r²SCAN on HSE06 geometries run on GaN, F_{i}-Ca_{Ga} pair, charge -1, spin 1/2, about C1 symmetry, nucleus: Ga with 4 N at 1.93 to 1.95 Å, 4.5 Å from the atom with the most spin (remark: the isotropic part lacks core polarization; in a test radical the isotropic part was over 25% off the all-electron value) finished: isotropic hyperfine parameter a(⁶⁹Ga) = 14.4 MHz, ⁶⁹Ga anisotropic hyperfine parameter b (A∥ = a + 2b) = 6.16 MHz